mBEEF gives HfZrCN [I4̄m2, no. 119] an average DOS within approximately ±0.4 eV of the Fermi level of 0.230 states/eV per atom.